A pair made of the Mn interstitial and Au on a lattice site (Mn_i–Au_Si) in c-Si (charge -1, spin 5/2, about C3v symmetry, nucleus: Mn with 9 Si at 2.50 to 2.76 Å and 1 Au at 2.52 Å, part of the defect and with the most spin) was studied in PBEsol on HSE06 geometries (remark: transition-metal guests' couplings missed their lab check; not a gapped ground state in this method; sensitive to the k-mesh; rough, as it's sensitive to the k-mesh; the orbital term is left out, and may be large), where its isotropic part of the manganese-55 hyperfine interaction equals -4.81 MHz and its dipolar part T of the ⁵⁵Mn hyperfine interaction (A∥ = a_iso + 2T) equals -5.07 MHz.
Within PBEsol on HSE06 geometries, As on N's site next to Mn on Ga's site in wurtzite GaN (space group P63mc) (charge -1, spin 5/2, about C3v symmetry, nucleus: Mn with 3 N at 2.05 Å and 1 As at 2.35 Å, part of the defect and with the most spin) (remark: transition-metal guests' couplings missed their lab check; the orbital term is left out, and may be large) is found to have an isotropic part of the manganese-55 hyperfine interaction of -62.9 MHz and a dipolar part T of the ⁵⁵Mn hyperfine interaction (A∥ = a_iso + 2T) of -2.28 MHz.